r²SCAN gives Be on Ga's site next to Be on Ga's site in wurtzite GaN (P63mc) (charge -1, Cs symmetry, local vibrational mode: the 6th highest of 9, in a phonon gap) (remark: its lab check passed, but had no case like this) a ν_harm of 459 cm-1. rev-vdW-DF2 predicts that HCl adsorbed on Al/Cu-terminated η2-CuAl(001) (axes b < c < a) has a minimum adsorbate–surface Cl–Al distance of 2.72 Å and a r(Cl–H) within the adsorbate of 1.36 Å. DD-RSH-CAM gives Pt_{Li} in ferroelectric LiNbO3 (R3c, rhombohedral) (remark: this charge state isn't settled) a nearest-neighbour Pt–O distance, charge state +7 of 1.95 Å, an off-center displacement of Pt (charge state +7) of 0.35 Å, a nearest-neighbour Pt–O distance, charge state +4 of 1.94 Å, an off-center displacement of Pt (charge state +4) of 0.27 Å, a nearest-neighbour Pt–O distance, charge state +3 of 1.97 Å and an off-center displacement of Pt (charge state +3) of 0.27 Å. r²SCAN+rVV10 gives NaCl-type ZnO with 8.33% Na and 8.33% Ga substitution on the cation sublattice (0 GPa, Zn40Na4Ga4O48 quasirandom supercell, single configuration) (remark: this method missed its lab check) a relative energy with respect to the wurtzite phase of 63.7 meV per formula unit. GGA-PBEsol predicts that polar orthorhombic (Pca21) HfO2 with Gd on 6.25% of the cation sites and compensating vacancies on 1.56% of the O sites (clamped to the polar phase's (001) plane at +2% biaxial strain, in its own lowest orientation, one quasi-random Hf30Gd2O63 cell) (remark: not checked against measurements; 4f levels left out) has a calculated energy band gap (counting any defect levels) of 3.47 eV. harmonic transition-state theory on optB88-vdW//rev-vdW-DF2 gives the reaction CH3CH(CH3)OH* → CH3C(CH3)OH* + H* on Ru(0001) precovered with 1.9 (Cp) per nm² (1.59 nm² cell) (remark: the same calculation in rev-vdW-DF2 missed its lab check on clean surfaces' barriers; any barrier to entering the layer is left out; may be too fast, as any rise to the separated fragments isn't counted) a common logarithm of the reaction probability per surface collision from the gas phase at 300 °C, layer blocking not included of -5.7. r²SCAN predicts that vacancy-mediated migration of Ga in NiSi2 (Fm-3m, cubic) (substitutional on the Si site, paired with V_Si) (remark: this method missed its lab check; an upper bound) has an activation energy for diffusion with a frozen-in vacancy concentration of 1.44 eV. RPBE on rescaled r²SCAN geometries gives an unsupported 0.75-nm-thick nanosheet with (101) faces, made of W2N (I4_1/amd, tetragonal) (12 atomic layers thick, W termination on both surfaces, each cut 0.94 Å above the underlying N/W plane, T = 300 K, I ∥ [1-1-1]) (remark: not checked against measurements; functionals differ widely on its moments) a ballistic conductance divided by width (Gb/W) of 4.46 G₀/nm, an area-specific ballistic conductance G_bal/A of 0.455 ×10¹⁵ S/m², a per-area ballistic conductance ratio (G/A)/(G/A)_bulk of 0.557, a conductivity ratio σ/σ_bulk assuming equal, constant relaxation times of 0.330 and a G↑/(G↑ + G↓) in the ballistic limit (↑ = majority spin) of 55 %. HSE06-D3(BJ)//r²SCAN+rVV10 with a ωB97M-V cluster correction gives the etch step (*N)2(*NH)SiF + H2O(g) → (*N)(*NH)SiF(OH) + *NH (H2O breaking the Si-N back bond (to *N)) on (0001) surface of β-Si3N4 terminated by F (6.0 nm⁻²) and NH (6.0 nm⁻²) (periodic slab with a lateral area of 1.50 nm²) (remark: r2SCAN+rVV10 missed its lab check on barriers) an energy barrier from the adsorbed reactants to the transition state of 1.86 eV, an energy of the transition state with respect to the infinitely separated reactants of 1.48 eV and an energy barrier for the reverse reaction of 0.75 eV. RPBE on rescaled r²SCAN geometries predicts that F_{i} in Nb (Im-3m, cubic) (HF/H2 atmosphere at 1 bar per gas, in the absence of compound formation) (remark: not checked against measurements) has a log₁₀ ceq (dissolved F atoms per host atom, T = 100 °C) of -20.9, a log₁₀ ceq (dissolved F atoms per host atom, T = 400 °C) of -13.3 and a log₁₀ ceq (dissolved F atoms per host atom, T = 800 °C) of -9.7. r²SCAN with a full core hole predicts that an O atom (neighbours Ga at 1.85 Å (which has 4 O), Ga at 1.90 Å (4 O), Ga at 1.94 Å (3 O); 2.88 Å from the defect) at an O vacancy (charge 0; the missing O was bonded to 2 Ga and 1 Zn; nearest metals Ga at 1.6 Å, Ga at 1.7 Å, Zn at 2.6 Å, Ga at 3.0 Å and Ga at 3.3 Å) in a-GaZnO (Ga:Zn = 5:1) (convolved with a 1 eV broadening function, energies calibrated on the observed peak of ZnO) (remark: such values missed their lab check; a learned potential made the glass) has a rising-edge energy at 0.25 Mb in the O K-edge absorption spectrum of 533.25 eV, a normalized first moment of the O K-edge XAS spectrum over 528–548 eV of 538.59 eV and an O K-edge XAS peak position (only peak) of 535.1 eV. r²SCAN ΔSCF on r²SCAN+rVV10 geometries gives a C atom (bonded to H and 2 C, and to Ir of the surface; one of 3 alike) of intact adsorbed HfCp(NMe2)3 on bare Ir(111) (coverage 0.98 per nm²) (remark: its lab check passed, but had no case like this; partly dissociated, with a bond stretched by over 18%) a C 1s binding energy (referenced to the Fermi level, calibrated to one measured line) of 283.61 eV. r²SCAN on r²SCAN+rVV10 geometries gives the reaction Te-O + NH3 → Te-NH2 + H-O of one molecule with one Te-O bond in TeO2 in the amorphous state (representative scissile bond of 2.03 Å, attacked Te center 4-fold coordinated by O, departing O 2-fold by Te with a bond angle of 123°) (remark: barely checked against measurements; a learned potential made the glass; probably about 0.2 eV too low, to judge by coupled cluster on molecules; the attacked bond doesn't fully break) a saddle-point energy (isolated molecule + pristine glass taken as zero) of 2.49 eV. optB88-vdW on rev-vdW-DF2 geometries predicts that an ordered monolayer of the carboxylic acid C12H25NO2 (R-COOH → RCOO* + ½ H2, R = 11-aminoundecyl) on clean Ag(111) (molecules packed at 4.63 per nm², 1 to a cell) (remark: not checked against measurements) has a ΔE_rxn per molecule (vs uncoated surface + gas, negative if favourable) of -1.69 eV. optB86b-vdW on r²SCAN geometries gives Sb_{Ta} in Ta4N5 (I4/m, tetragonal) (rich limits from the elemental reference phases or the onset of spontaneous vacancy formation, neglecting secondary compound phases) (remark: not checked against measurements) a dissolution energy of Sb from bulk Sb (Ta-rich) of 6.70 eV and a dissolution energy of Sb from bulk Sb (N-rich) of 4.15 eV. ωB97M-V with measured sublimation enthalpies gives the reaction Cu(hfac)(vtms)(g) + 11/2 H2O2(g) → Cu(s) + vtms(g) + 5 CO2(g) + 3 H2O(g) + 6 HF(g) (hfac: hexafluoroacetylacetonate, vtms: vinyltrimethylsilane, SiC5H12) (remark: this method missed its lab check) a ΔH_298K for the reaction of -19.82 eV. r²SCAN+rVV10 gives a shorted FeCAP made of (111)-oriented Pca21 Hf0.5Zr0.5O2 and Ru(0001) electrodes (6 cation planes thick, ordered alloy, hcp Ru strained to fit the film, abrupt single-domain model, polarization counted from cubic fluorite, with Mo in place of the metal of the electrode's first plane at its top interface, polarized away from the top interface, at the interface that the polarization points toward) (remark: not checked against measurements) a number of contacts per unit area between film O and electrode Ru atoms of 6.6 per nm², a minimum O(film)–Ru(electrode) interatomic distance d_min of 2.04 Å, an average length of interfacial contacts between O atoms of the film and Ru atoms of the electrode of 2.09 Å, a number of contacts per unit area between film Zr and electrode Ru atoms of 17.7 per nm², a minimum Zr(film)–Ru(electrode) interatomic distance d_min of 2.93 Å and an average length of interfacial contacts between Zr atoms of the film and Ru atoms of the electrode of 3.37 Å. RPBE on r²SCAN geometries gives gold impurity atoms dissolved in TaN (P-62m, hexagonal) (rich limits from the elemental reference phases or the onset of spontaneous vacancy formation, neglecting secondary compound phases) (remark: the same calculation in r2SCAN missed its lab check; may not be converged with the cell's size; this route is in doubt) an equilibrium activation energy Q for diffusion via Ta vacancies in the Ta-rich limit, measured from its lowest-energy site of 5.82 eV and an activation energy for Ta-vacancy-mediated diffusion at equilibrium under N-rich conditions, referenced to the most stable site of 3.85 eV. ωB97M-V//r²SCAN+rVV10 predicts that the reaction NH3(g) → NH2* + H* (dissociative adsorption; NH2 goes to the B atom and H to the N atom) at two bonded surface atoms (bare B and bare N) on clean GaN(10-10) (1.32 nm² cell) (remark: r2SCAN+rVV10 missed its lab check on barriers; a higher saddle may lie on the way; the adsorbed state is at another site) has an activation barrier from the adsorbed state of 1.89 eV. HSE06 on r²SCAN geometries gives an O atom (bonded to 2 In and 1 Ga; 3.18 Å from the defect) at an O vacancy holding two H (charge +2; as one H on metal and a hydroxyl; the missing O was bonded to 2 Ga; nearest metals Ga at 1.8 Å, Ga at 2.0 Å, Ga at 2.7 Å, In at 3.3 Å and In at 3.5 Å) in a-InGaO (In:Ga = 1:2) (remark: such values missed their lab check; a learned potential made the glass; the sign means little, as η is near 1) a C_Q(¹⁷O) of -4.77 MHz. HSE06 on r²SCAN geometries gives an O atom (of a hydroxyl; neighbours Ga at 1.88 Å (which has 5 O), Zn at 2.01 Å (5 O); H at 0.972 Å; 0.97 Å from the defect) at interstitial H (charge -1; as a hydroxyl; nearest metals Ga at 2.4 Å, Zn at 2.5 Å, Zn at 2.7 Å, Ga at 3.2 Å and Ga at 3.2 Å) in amorphous Ga-Zn oxide (Ga:Zn = 2:1) (remark: such values missed their lab check; a learned potential made the glass; metals trap two of the electrons; the sign means little, as η is near 1) a C_Q(¹⁷O) of -6.15 MHz and a quadrupolar asymmetry parameter ηQ of 0.93. r²SCAN+rVV10 on r²SCAN geometries predicts that cleavage through a sheet of Sc on Ti sites in the (100) plane of TiN (Fm-3m) (2.79 Sc per nm² or 1 per 4 primitive cells of the plane, neutral cell, cut between atomic planes 2.12 Å apart, with Ti and N outermost on both sides) (remark: not checked against measurements) has a W_sep(with Sc) − W_sep(pure) per Sc atom for rigid cleavage of -0.43 eV, a maximum traction under rigid separation (estimated at the r2SCAN peak-traction opening) of 32.0 GPa and a relative change in maximum cleavage stress with respect to the pristine crystal, estimated at the separation where the r²SCAN traction peaks of -5.7 %. RPBE//rev-vdW-DF2 gives the Al(N,N'-dimethylacetamidinate)(C2H5)2 fragment on Al/Ru-terminated RuAl(110) (Me-amd: N,N'-dimethylacetamidinate) (remark: the same calculation in rev-vdW-DF2 missed its lab check) an adsorption energy E_ads (negative = bound) of 0.13 eV and a formation energy referenced to solid Al and gas-phase CH4, NH3 and H2 of 7.69 eV. r²SCAN on HSE06 geometries gives Be_{B} in h-BN (P6_3/mmc, hexagonal) (at the measured lattice, charge 0, spin 1/2, about C2v symmetry, nucleus: B with 3 N at 1.41 to 1.47 Å, 3.95 Å from the atom with the most spin, mean of 2 alike) a CQ(¹¹B) of 3.74 MHz and a site spin magnetisation (Voronoi-cell integration) of -0.006 electrons. r²SCAN+rVV10 predicts that the reaction Sn-O + NH3 → Sn-NH2 + H-O of one molecule with one Sn-O bond in SnO2 in the amorphous state (scission of a representative 2.07 Å bond, with 5 O around the attacked tin and 3 Sn around the leaving oxygen, whose other bonds lie 113° and 128° from it) (remark: a learned potential made the glass; other bonds change too; the attacked bond doesn't fully break; includes a lasting rearrangement of the glass) has a ΔE_ZPE at the TS (vs. free gas + empty glass) of 0.06 eV and a ZPVE contribution to the reaction energy ΔEr (w.r.t. the gas-phase reactant and guest-free glass) of 0.13 eV. rev-vdW-DF2 gives SiBr2I2 on a tetragonal MoSi2(110) surface terminated by both Mo and Si atoms (remark: this method missed its lab check on binding energies) an adsorption free energy in the harmonic approximation at 200 °C and 10 Pa of -1.62 eV, an adsorption free energy in the harmonic approximation at 300 °C and 10 Pa of -1.34 eV and an adsorption free energy in the harmonic approximation at 400 °C and 10 Pa of -1.08 eV. r²SCAN predicts that an O atom (bonded to 2 In and 1 Ga; 3.10 Å from the defect) at an O vacancy holding two H (charge 0; as two H on metals; the missing O was bonded to 2 In and 1 Ga; nearest metals Ga at 1.8 Å, In at 2.1 Å, In at 2.5 Å, Ga at 3.0 Å and Zn at 3.0 Å) in amorphous indium gallium zinc oxide with an atomic ratio of In:Ga:Zn = 2:3:1 (remark: such values missed their lab check; a learned potential made the glass) has a C_Q(¹⁷O) of 5.82 MHz and a quadrupolar asymmetry parameter ηQ of 0.45. r²SCAN predicts that indium impurity atoms dissolved in ZrSi2 (Cmcm, orthorhombic) (rich limits from the elemental reference phases or the onset of spontaneous vacancy formation, neglecting secondary compound phases) (remark: this method missed its lab check) has an activation energy for Si-vacancy-mediated diffusion at equilibrium under Zr-rich conditions, referenced to the most stable site of 1.22 eV and an equilibrium activation energy Q for diffusion via Si vacancies in the Si-rich limit, measured from its lowest-energy site of 2.01 eV. HSE06 ΔSCF on r²SCAN geometries gives a Zn atom (neighbours O at 1.91, 1.94, 2.05 and 2.32 Å; nearest metal Ga at 3.00 Å; 2.55 Å from the defect) at an O vacancy (charge +2; the missing O was bonded to 1 In, 1 Ga and 1 Zn; nearest metals Zn at 2.5 Å, In at 2.8 Å, Ga at 2.9 Å, Ga at 3.2 Å and Zn at 3.3 Å) in amorphous indium gallium zinc oxide with an atomic ratio of In:Ga:Zn = 1:2:1 (remark: not checked against measurements; a learned potential made the glass; without the cell's charged background, about 0.2 eV higher per unit of positive charge) a core-electron binding energy shift ΔCEBE of Zn 2p from the Zn mean in the defect-free film of 0.59 eV. RPBE//rev-vdW-DF2 gives the reaction Ti(CH3)2Cp2* → Ti(cyclo[CCHCHCHCH])(CH3)2(Cp)* + H* on Si-terminated C54-TiSi2(111) precovered with 3.9 N(CH3)2 per nm² (1.82 nm² cell) (remark: the surface itself rearranges; the layer rearranges into a higher form than its reference, and a lower one may exist; the search may have missed a lower arrangement of the layer; the barrier may be far too high, as the top wasn't joined to the reactant; no saddle, as the path falls straight to the products) an E_max of the proposed path vs. gas-phase reactant of 4.16 eV. PBEsol on r²SCAN geometries predicts that interstitial Cd diffusion in ZrC (Fm-3m, cubic) (remark: not checked against measurements) has a migration energy for three-dimensional diffusion of 3.33 eV, a highest saddle-point energy along the Cd diffusion path relative to bulk Cd of 10.89 eV, a ΔE (true interstitial − most stable form, on a host atom's site) of 2.21 eV and an interstitial migration energy Em along a path that never takes a substitutional site of 1.12 eV. DD-PBE0 on r²SCAN geometries predicts that a single Co impurity atom in amorphous BN with sp² bonding (charge state q = -1, electron chemical potential at midgap, average over the cells' most stable sites) (remark: not checked against measurements; the glass is a bond-switching model; the guest binds to a flaw of the glass in some cells; the glass settled further in some cells) has an E_sol vs. isolated Co atom of -2.78 eV.